Calculations on interstitial H (charge +1; 1.8 Å into the amorphous Al2O3 from the interface; nearest its centre are H at 0.0 Å, O at 1.0 Å and O at 1.6 Å) in a stack of a-ZrO₂/a-Al₂O₃ stack with PBEsol on HSE06 geometries (remark: atoms' shifts narrowly missed their lab check; one small model of the interface) yield a defect-induced initial-state O 1s CLS of a single atom at 3.4 Å from the centre of the defect of 0.17 eV, a defect-induced initial-state Al 2p CLS of a single atom at 3.5 Å from the centre of the defect of 0.28 eV and a defect-induced initial-state O 1s CLS of a single atom at 3.6 Å from the centre of the defect of 0.05 eV.

With PBEsol on HSE06 geometries, we obtain for an O vacancy (charge 0; 1.0 Å into the amorphous HfO2 from the interface; nearest its centre are Si at 1.3 Å, Hf at 1.9 Å and O at 2.3 Å) in a stack of HfO₂/Si(001) (remark: atoms' shifts narrowly missed their lab check; one small model of the interface) a mean initial-state O 1s core-level shift (CLS) in binding energy due to the defect for 2 atoms at 3.1 Å from its centre of 0.05 eV, a defect-induced initial-state Si 2p CLS of a single atom at 3.2 Å from the centre of the defect of 0.01 eV, a defect-induced initial-state O 1s CLS of a single atom at 3.2 Å from the centre of the defect of 0.03 eV, a defect-induced initial-state O 1s CLS of a single atom at 3.3 Å from the centre of the defect of 0.02 eV, a defect-induced initial-state Si 2p CLS of a single atom at 3.3 Å from the centre of the defect of -0.02 eV and a defect-induced initial-state Hf 4f CLS of a single atom at 3.7 Å from the centre of the defect of -0.01 eV.